{"formula": "defect complex of an indium vacancy and an added hydrogen atom near the a-HfO₂/a-In₂O₃ heterointerface", "case": "0.8 Å deep in a-In₂O₃, measured from interface 1", "xc": "r2SCAN meta-GGA", "remark": "one site in one model; shallow levels aren't counted", "most stable defect charge state with the Fermi energy at the amorphous In₂O₃ valence-band edge [e]": 2, "q at EF = E_CBM of amorphous In₂O₃ [e]": -2}